formula; system; method; remark; result
hydroxylated (-111) surface of monoclinic HfO2 with 2.3 terminal and 2.3 bridging OH groups per nm²; "F atom (bonded to Si, and to Hf of the surface; one of 2 alike) of intact adsorbed SiF4, coverage 0.76 per nm²"; r2SCAN ΔSCF on r2SCAN+rVV10 geometries; not checked against measurements; "core-level F 1s binding-energy shift (relative to F bonded to Si in gaseous SiF4) -3.82 eV; initial-state part of the F 1s shift (relative to F bonded to Si in gaseous SiF4) -1.60 eV; final-state (screening) part of the F 1s shift (relative to F bonded to Si in gaseous SiF4) -2.22 eV"
bare (0001) surface of α-Al2O3; "F atom (bonded to C; one of 7 alike) of intact adsorbed octafluorocyclobutane, coverage 0.73 per nm²"; PBEsol ΔSCF on r2SCAN+rVV10 geometries; "not checked against measurements; less sure, as electrons probably drifted into a level that the hole pulls down"; core-level F 1s binding-energy shift (relative to F bonded to C in gaseous C4F8) -0.13 eV
α-cristobalite SiO2(101) with 4.9 Si-CH3 per nm²; F atom (bonded to C of the surface) of reacted F2 (split into CH3F (with CH3 from the slab, with no bond to the surface) and F (on Si)), coverage 0.61 per nm²; PBEsol ΔSCF on r2SCAN+rVV10 geometries; "not checked against measurements; other products may be lower"; core-level F 1s binding-energy shift (relative to F bonded to F in gaseous F2) -5.32 eV